Simulation summary

Calculations on L12 Cu3Fe with GGA-PBEsol (remark: not the ground state) yield a density of 8.900 g/cm³, a mean distance to the nearest neighbour of 2.533 Å, a lattice constant a of 3.583 Å, a mean distance from Fe to its 12 nearest neighbours of 2.533 Å and a mean distance from Cu to its 12 nearest neighbours of 2.533 Å.
With GGA-PBE, we obtain for MnRe3Ni8In4 [Pm-3m] a density of 11.32 g/cm³, a mean distance to the nearest neighbour of 2.603 Å, a lattice constant a of 6.093 Å, a mean distance from Mn to its 8 nearest neighbours of 2.709 Å and a mean distance from Re to its 8 nearest neighbours of 2.615 Å.
Calculations on Mn4V3TiB4 [Amm2, no. 38] with GGA-PBEsol yield a density of 6.734 g/cm³, a mean distance to the nearest neighbour of 2.141 Å, a lattice constant a of 4.323 Å, a lattice constant b of 7.415 Å, a lattice constant c of 7.134 Å and a mean distance from V to its 15 nearest neighbours of 2.536 Å.
With GGA-PBEsol, we obtain for ordered Hf0.5Zr0.5TaO4 [I-4, no. 82] a density of 9.751 g/cm³, a mean distance to the nearest neighbour of 2.008 Å, a lattice constant a of 5.042 Å, a lattice constant c of 10.18 Å, a mean distance from Zr to its 4 nearest neighbours of 2.131 Å and a mean distance from Ta to its 4 nearest neighbours of 1.985 Å.
With r²SCAN, we obtain for ordered Sc0.5Al0.5N [Cm, no. 8] a density of 4.198 g/cm³, a mean distance to the nearest neighbour of 2.087 Å, a lattice constant a of 15.72 Å, a lattice constant b of 3.035 Å, a lattice constant c of 5.269 Å and a β of the conventional cell of 109.4 °.
Calculations on ordered ZnTe0.5Se0.5 [P-4m2, no. 115] with GGA-PBE yield a density of 5.286 g/cm³, a mean distance to the nearest neighbour of 2.553 Å, a mean distance from Te to its 4 nearest neighbours of 2.643 Å and a mean distance from Se to its 4 nearest neighbours of 2.523 Å.
With GGA-PBEsol, we obtain for MgSn3O4 [P-1, no. 2] a density of 5.417 g/cm³, a mean distance to the nearest neighbour of 2.093 Å, a lattice constant a of 5.935 Å, a lattice constant b of 6.012 Å, a lattice constant c of 7.842 Å and a mean distance from Mg to its 4 nearest neighbours of 2.003 Å.
Calculations on ordered Cd0.6Hg0.2Mg0.1Zn0.1Se [P1, no. 1] with r²SCAN yield a density of 5.790 g/cm³, a mean distance to the nearest neighbour of 2.591 Å, a lattice constant a of 7.436 Å, a lattice constant b of 7.438 Å, a lattice constant c of 11.38 Å and a mean distance from Zn to its 4 nearest neighbours of 2.481 Å.